We ran r2SCAN+rVV10 on Si-substituted HfO2 with the tetragonal P42/nmc structure and an Si cation fraction of 6.25% (clamped to the polar phase's (001) plane at -2% biaxial strain, in its own lowest orientation, one quasi-random Hf30Si2O64 cell) (remark: not checked against measurements; the tetragonal cell is distorted, and is tetragonal only on average) and found that its mean optical dielectric constant is 4.60. We ran rev-vdW-DF2//r2SCAN+rVV10 on the reaction N-H* + MoCl5 → N-MoCl4* + HCl at a full inhibitor layer of CF3C2H4SH (bound by CF3C2H4SH + NH2* → C3H4SF3* + NH3; 3.4 per nm²), less one molecule per cell, on NH2/NH-terminated amorphous Si3N4 (4.3 NH2/nm², 4.3 NH/nm²) (1.16 nm² cell) (remark: not checked against measurements; its edge-sharing tetrahedra may be unusually reactive; one patch of a glass that a learned potential made; the reference layer relaxed to a lower form; the slab has a lower form) and found that its ΔE, separated reactants → separated products is 0.06 eV. We ran PBEsol ΔSCF on r2SCAN geometries on a vacancy of As in zinc-blende GaAs [F-43m] (charge +3, atom: As with 4 Ga at 2.39 to 2.50 Å, 4.1 Å from the defect) (remark: such values missed their lab check; one k-point can split like atoms by about 0.3 eV) and found that its EB(As 3d) − EB(As 3d, perfect crystal) is 0.72 eV. We ran optB88-vdW//rev-vdW-DF2 on C2 on the mixed hafnium/nitrogen-terminated HfN (100) surface (remark: the same calculation in rev-vdW-DF2 missed its lab check; the program warned about an electronic state) and found that its formation energy relative to CH4(g) and H2(g) is 3.64 eV. When a Fe_i center in AlN (aluminum nitride) (neutral, 2 unpaired electrons, 1e20 defects/cm³) is calculated with r2SCAN + T-matrix and Boltzmann transport (remark: this method missed its lab check; leaves out scattering by the defect's spin or reorientation), the κ_lat perpendicular to c at 300 K is 142 W m⁻¹ K⁻¹ and the lattice contribution to the thermal conductivity in the c direction at 300 K is 140 W m⁻¹ K⁻¹. When an adsorbate layer of NH on Mo5Si3(110) with Si termination (1.01 nm² cell) is calculated with r2SCAN+rVV10//rev-vdW-DF2 (remark: not checked against measurements), the mean energy of formation per adsorbate from NH3(g) and H2(g) at 1.0 per nm² is -0.91 eV, the mean energy of formation per adsorbate from NH3(g) and H2(g) at 4.0 per nm² is -0.75 eV, the mean energy of formation per adsorbate from NH3(g) and H2(g) at 6.0 per nm² is -0.67 eV, the mean energy of formation per adsorbate from NH3(g) and H2(g) at 8.0 per nm² is -0.66 eV and the mean energy of formation per adsorbate from NH3(g) and H2(g) at 9.9 per nm² is -0.56 eV. We ran optB88-vdW on rev-vdW-DF2 geometries on an ordered monolayer of the phosphonic acid C12H27O3P (R-PO(OH)2 → RPO3H* + H*, R = dodecyl, H* on a surface anion) on α-Al2O3 (surface orientation (0001), no adsorbates) (3.41 molecules per nm², 2 per cell) (remark: this kind of calculation missed its lab check; such changes were mostly too negative; protons moved, so the layer isn't quite the equation's product; includes a rearrangement of the surface) and found that its surface-dipole contribution to the work function change on coating (vacuum-level step, no band bending) is -0.62 eV. When antipolar orthorhombic (Pbca) Hf0.5Zr0.5O2 with Ga on 6.25% of the cation sites and compensating vacancies on 1.56% of the O sites (clamped to the polar phase's (001) plane at -2% biaxial strain, in its own lowest orientation, one quasi-random Hf15Zr15Ga2O63 cell) is calculated with r2SCAN+rVV10, the cell volume divided by the number of cation sites is 33.09 Å³ and the half the trace of the in-plane stress tensor (tensile positive) is 0.2 GPa. When the gas-phase dissociative electron attachment e⁻ + GaMe3(NMe3) → GaMe2(NMe3)⁻ + CH3 is calculated with PBE0-D3(BJ)//ωB97X-D3(BJ) (remark: not checked against measurements), the thermochemical threshold at 0 K is 2.85 eV. We ran r2SCAN+rVV10 on the reaction Si-C + H2 → Si-H + H-C of one molecule with one Si-C bond in hydrogenated amorphous silicon carbonitride (SiCN:H) with 39% H (modelled as Si36N22C28H54) (at one 1.92 Å bond picked as typical, with the attacked Si bonded to 2 N and 2 C, and the leaving C to 4 Si at angles of 98°, 106° and 108° to the bond) (remark: not checked against measurements; the glass is a bond-switching model) and found that its energy of the pre-reaction complex relative to the gas-phase molecule and the bare glass is -0.11 eV. We ran DFT (LDA) on GaN (wurtzite), Mg content 8.33% and Hf content 8.33% of cation sites ((0001) film at -2% biaxial strain, one quasi-random Ga40Mg4Hf4N48 cell) (remark: not checked against measurements) and found that its kt2 (electromechanical coupling) is 2.3 %. When the formation of [Ba(C5H7O2)(H2O)6]⁺ from [Ba(H2O)9]²⁺ and C5H7O2⁻ with release of 3 H2O in aqueous solution (ligand, in any protonation state: acetylacetonate) is calculated with PBE0-D3(BJ)/SMD//B3LYP-D4 with 12 explicit outer waters (remark: the same calculation in ωB97M-V/SMD missed its lab check; the method's mean absolute error on like measurements is 2.2 log units), the base-10 logarithm of the binding constant K at 25 °C is 3.6. When anatase-structured SnO2 (stress-free, space group I41/amd, the ideal anatase cell's axes a ≤ b, single domain at 0 K and fixed strain) is calculated with DFT (LDA) (remark: the same calculation in r2SCAN+rVV10 missed its lab check), the static dielectric constant along a is 9.77, the static permittivity in the b direction is 9.77 and the εc(0) is 8.44. When the silicon adatom on the mixed calcium–silicon termination of CrB-type CaSi(001) (ideal cut) is calculated with RPBE + transition-state theory with r2SCAN vibrations (remark: the same calculation in r2SCAN missed its lab check on pure metals' adatoms; this ideal face wouldn't be stable in equilibrium), the log10 of the defect diffusion coefficient along [100] in cm²/s at 300 °C is -13.5. When the gas-phase dissociative ionization e⁻ + TaCl2I → TaClI + Cl⁺ + 2 e⁻ is calculated with r2SCAN-D4//ωB97X-D3(BJ) (remark: not checked against measurements; a ground state's spin is unsure), the thermochemical threshold at 0 K is 17.90 eV. When a single Al adatom on Ir(111) is calculated with r2SCAN+rVV10, the nearest Ir neighbor distance at the minimum-energy binding site is 2.43 Å, the adsorption height at the most stable site, measured from the clean surface's topmost atom is 1.83 Å, the net atomic charge from Bader analysis at the most stable site is 1.48 e, the magnitude of the adatom's Hirshfeld magnetic moment (spin only) at the lowest-energy site is 0.00 μ_B and the ΔE(hcp − fcc) is -0.121 eV. When the etch step CH2F2(g) → CH2F (on 1 Hf and 1 O) + F (on 1 Hf) (CH2F2 breaking its C-F bond) on unmodified (-111) face of monoclinic-phase HfO2 (1.31 nm² cell) is calculated with transition-state theory on ωB97M-V//r2SCAN+rVV10 (remark: not checked against measurements), the log10 of the rate per empty site in s⁻¹ for gas-phase reactant at 1 Torr crossing the barrier at 250 °C is -4.6, the log10 of the rate per empty site in s⁻¹ for gas-phase reactant at 1 Torr crossing the barrier at 600 °C is -2.0, the log10 of the rate constant (s⁻¹) from the adsorbed state at 25 °C is -11.0, the log10 of the rate constant (s⁻¹) from the adsorbed state at 250 °C is -0.7 and the log10 of the rate constant (s⁻¹) from the adsorbed state at 600 °C is 4.8. When anatase TiO2 (110) (bulk I41/amd, free-standing slab, 12 cation layers) (bare) is calculated with one-shot HSE06 on r2SCAN+rVV10 orbitals and geometries (remark: not checked against measurements; these methods wrongly put other TiO2 phases below rutile), the energy difference ΔE relative to the bulk tetragonal rutile (P42/mnm) phase is 231.4 meV per cation and the energy of the bulk counterpart above bulk rutile (P42/mnm) is -90.5 meV per cation. We ran r2SCAN-D4//ωB97X-D3(BJ) on the electron-induced cleavage of a free Si(CF3)F2 molecule into neutral SiF2, the CF3⁺ fragment ion and 2 outgoing electrons (remark: not checked against measurements) and found that its thermochemical threshold at 0 K is 10.68 eV. When gaseous Zn(dmp)2 (dmp: 3-dimethylaminopropyl) is calculated with PBE0-D3(BJ), the electric dipole moment is 2.58 D, the ε_HOMO is -5.68 eV, the computed E_gap (HOMO-LUMO) is 5.39 eV, the ZPE is 879.0 kJ/mol, the molar entropy under standard conditions of pressure, 298 K is 534 J/(mol K) and the wavenumber of the strongest IR-active mode in the harmonic approximation is 2975 cm-1. We ran CCSD(T)//ωB97X-D3(BJ) on the gas-phase dissociative electron attachment e⁻ + SbH2(NMe2) → SbH2⁻ + NMe2 (remark: not checked against measurements) and found that its thermochemical threshold at 0 K is 0.74 eV. When the reaction Rh(hfac)(CO)2* + O* → Rh(CO)2* + CF3C(O)2CHC(CF3)O* on Rh(211) (hfac: hexafluoroacetylacetonate) is calculated with RPBE//rev-vdW-DF2 (remark: the path may rise further; the barrier may be too low, as DFT didn't follow the whole path; a much lower path may exist; only an estimate, as no saddle converged), the activation barrier with respect to the separately adsorbed reactants is 1.41 eV. We ran r2SCAN+rVV10 on the reaction O-H* + MoO2Cl2 → O-MoO2Cl* + HCl on hydroxylated monoclinic ZrO2 (-111) surface with a bridging OH density of 4.5 nm⁻² (1.33 nm² cell) (remark: this method missed its lab check on barriers; a higher saddle may lie on the way; includes a rearrangement of the surface; the saddle covers only part of the step) and found that its activation energy Ea referenced to the adsorbed state is 0.50 eV. We ran DFT-r2SCAN on a self-trapped-hole peroxide center with net charge +2 in amorphous In-Ga mixed oxide ([In]:[Ga] = 1:2) (on atoms within a few Å of an O site at the top of the valence band, originally bonded to Ga at 1.87 Å, In at 2.02 Å, In at 2.05 Å) (remark: a learned potential made the glass; not checked against measurements, and a related check on crystals missed; a single hole may be bound too weakly; one site in one model) and found that its effective correlation energy U_eff is -0.64 eV. We ran a mean-field microkinetic model on r2SCAN+rVV10//rev-vdW-DF2 (worse than guessing on published processes) on thermal ALD of PtSi on Si-terminated PtSi(011) (axes b < a < c) from Pt(acac)2, then Si2Cl6, then H2 (doses: 10 Pa for 2 s then 100 Pa for 10 s then 100 Pa for 10 s, with 5 s purges, acac: acetylacetonate) (remark: this model missed its lab check; the model has no sink for the precursor's carbon, so any that stays limits growth; saturation is unsure, as dense layers rebuild the surface; no growth of PtSi, with solid SiO2 favoured; that may be false, as this functional puts deposition too far uphill; not yet steady) and found that its net Pt gain per ALD cycle at a substrate temperature of 300 °C is 0.019 atoms/nm² and its net Si gain per ALD cycle at a substrate temperature of 300 °C is 0.00 atoms/nm². When initially bare TiN(100), after adsorbing 11.2 Cl per nm² (0.71 nm² cell) is calculated with RPBE//r2SCAN+rVV10 (remark: a rebuilt layer, which a real surface needn't reach), the φ is 5.91 eV and the work function change upon surface modification is 3.28 eV. We ran r2SCAN+rVV10 on one HCl molecule in amorphous organosilicate dielectric (SiCOH) containing one -CH3 group per silicon atom (simulated as Si22C22O33H66) (at one cell's lowest site, centred 2.17 Å from the nearest atom of the undisturbed glass, closest contact H to O 1.88 Å, at rest) (remark: the glass is a bond-switching model) and found that its QTAIM charge of the molecule is -0.03 e, its molecular bond length is 1.303 Å, its max. atomic displ. (host atoms) is 0.78 Å and its glass deformation energy E_def is 0.11 eV. We ran PBE0-D3(BJ)//ωB97X-D3(BJ) on the gas-phase abstraction reaction of H atoms with TiCl4 to give TiCl3 and HCl (remark: the same calculation in ωB97M-V missed its lab check on activation energies) and found that its ΔH‡(298 K) relative to separated reactants on the doublet surface is 18.5 kJ/mol. We ran r2SCAN-D4//ωB97X-D3(BJ) on gaseous AlFBr (name: bromofluoroaluminium) (remark: not checked against measurements) and found that its vertical ionization energy is 9.04 eV, its VEA is 1.62 eV, its adiabatic electron affinity is 2.06 eV and its negative-ion vertical detachment energy is 2.52 eV. We ran DFT-r2SCAN on an O atom (bonded to 2 In and 1 Ga at 1.81 to 2.23 Å) in amorphous indium gallium zinc oxide with an atomic ratio of In:Ga:Zn = 3:1:1 (defect-free, quenched sample 3) (remark: such values missed their lab check; a learned potential made the glass) and found that its nuclear quadrupole coupling constant C_Q of ¹⁷O is 4.93 MHz and its quadrupole asymmetry parameter η is 0.87. We ran r2SCAN+rVV10 on Pca2₁ ZrO2 with 3.12% Ba on cation sites, compensated by vacancies on 1.56% of O sites ((001) film at -3% biaxial strain, one quasi-random Zr31BaO63 cell) and found that its cell volume divided by the number of cation sites is 32.87 Å³, its average polar anion displacement relative to the fluorite structure is 0.322 Å and its half the trace of the in-plane stress tensor (tensile positive) is -13.9 GPa. When gaseous [Mo(OEt)4]2 is calculated with ωB97M(2)//PBE0-D3(BJ) (remark: a ground state's spin is unsure), the energy of the broken-symmetry singlet relative to the quintet is -31.3 kJ/mol.